Computed values

transition-state theory on HSE06-D3(BJ)//r2SCAN+rVV10 gives the reaction O-H* + Ru(dmbd)(CO)3 → O-Ru(CO)3(dmbd·H)* (Ru(dmbd)(CO)3 = tricarbonyl(2,3-dimethylbutadiene)ruthenium) on methylated amorphous SiO2 as a model for SiOCH, with 2.8 Si–CH3 nm⁻² and 1.4 OH nm⁻² (A = 1.45 nm², P = 10 Pa) (remark: r2SCAN+rVV10 missed its lab check on sticking probabilities; a lower path may exist; one patch of a glass that a learned potential made; the product can fall back, so it assumes a further step that takes 1 s; the slab may have a lower form) a log10 of the net rate per site in s⁻¹, ignoring competing reactions (150 °C) of -9.0, a log10 of the net rate per site in s⁻¹, ignoring competing reactions (250 °C) of -9.9, a log10 of the net rate per site in s⁻¹, ignoring competing reactions (350 °C) of -10.7 and a log10 of the net rate per site in s⁻¹, ignoring competing reactions (450 °C) of -11.3. transition-state theory on r2SCAN+rVV10 predicts that the reaction [C4H9S]* + MoCl5 → Cl* + [C4H9S]MoCl4* at a full inhibitor layer of butanethiol (bound by BuSH → C4H9S* + ½ H2; 5.6 per nm²) on bare TiN(100) surface (A = 1.78 nm², P = 10 Pa) (remark: not checked against measurements; from a constrained structure, not a true saddle; in the adsorbed product the ligand only bridges to the surface; other bonds change too; the adsorbed precursor is ionized, so this holds only at about one per cell; the product can fall back, so it assumes a further step that takes 1 s; the reference layer relaxed to a lower form; the top may be a constrained point on the way into the layer; with estimated vibrations) has a log10 of the net rate per site in s⁻¹, ignoring competing reactions (250 °C) of -16.3, a log10 of the net rate per site in s⁻¹, ignoring competing reactions (400 °C) of -16.0 and a log10 of the net rate per site in s⁻¹, ignoring competing reactions (550 °C) of -15.8.